Simulation summary

Q: What does VASP (LDA) give for 48-nm-thick silicon with 7×10²⁰ P atoms/cm³ on a wafer with 4×10¹⁸ In atoms/cm³ following heat treatment at 1250 °C for 0.001 s?
A: The distance the dopant is driven in is 5.44 nm, the sheet rho is 97.2 Ω/sq, the junction abruptness is 0.906 nm/decade and the active surface doping concentration is 43.1 10¹⁹ cm⁻³.

Task: estimate the VASP (r2SCAN) with the Fermi model result for 20 nm of silicon doped with phosphorus to 1×10²¹ cm⁻³ over a background boron concentration of 1×10¹⁸ cm⁻³ following a 0.0015 s anneal at 1250 °C.
Answer: distance the dopant is driven in 10.4 nm, sheet rho 200 Ω/sq, junction abruptness 0.894 nm/decade and active surface doping concentration 33.8 10¹⁹ cm⁻³

Task: estimate the VASP (LDA) result for 20 nm of Si with 1×10²¹ cm⁻³ P on 1×10¹⁸ cm⁻³ Ga, after 0.003 s at 1250 °C.
Answer: distance the dopant is driven in 10.9 nm, sheet rho 195 Ω/sq, junction abruptness 1.13 nm/decade and active surface doping concentration 44.4 10¹⁹ cm⁻³

Task: estimate the VASP (r2SCAN) with the Fermi model result for a heavily arsenic-doped silicon layer (5×10²⁰ cm⁻³, starting thickness 35 nm) on indium-doped material (1×10¹⁷ cm⁻³) after a 0.02 s hold at 1235 °C.
Answer: distance the dopant is driven in 9.32 nm, sheet rho 175 Ω/sq, junction abruptness 1.01 nm/decade and active surface doping concentration 18.4 10¹⁹ cm⁻³

Task: estimate the DFT code (PBEsol) result for 20-nm-thick silicon with 4×10²⁰ As atoms/cm³ on a wafer with 1×10¹⁸ Ga atoms/cm³ following heat treatment at 1200 °C for 0.02 s.
Answer: distance the dopant is driven in 2.76 nm, sheet rho 311 Ω/sq, junction abruptness 0.403 nm/decade and active surface doping concentration 19.4 10¹⁹ cm⁻³

Task: estimate the VASP (r2SCAN) with the Fermi model result for 20 nm of Si with 1×10²¹ cm⁻³ As on 1×10¹⁷ cm⁻³ B, after 0.02 s at 1250 °C.
Answer: distance the dopant is driven in 11.4 nm, sheet rho 264 Ω/sq, junction abruptness 1.14 nm/decade and active surface doping concentration 19.3 10¹⁹ cm⁻³